Crystal & Case & Functional & Remark & TS bond length of the new H-Cl bond [Å] & TS bond length of the new Ti-O bond [Å] & Saddle-point distance R(O···H) of the bond broken in the reaction [Å] & Saddle-point distance R(Ti···Cl) of the bond broken in the reaction [Å] \\
\hline
α-cristobalite SiO$_{2}$(101) at a hydroxyl coverage of 4.9 nm⁻² (one OH per silanol Si) & reaction Sn-O-H* + TiCl4 → Sn-O-TiCl3* + HCl (next cycle's ligand exchange; following O-H* + SnCl4 → O-SnCl3* + HCl and then O-SnCl3* + H2O → O-SnCl2(OH)* + HCl and then O-SnCl2(OH)* + H2O → O-SnCl(OH)2* + HCl and then O-SnCl(OH)2* + H2O → O-Sn(OH)3* + HCl; the grafted Sn is bonded to one O and one OH of the surface), simulation box cross-sectional area: 1.63 nm2 & r2SCAN+rVV10 & the starting surface has a lower form & 1.78 & 1.86 & 1.06 & 3.25 \\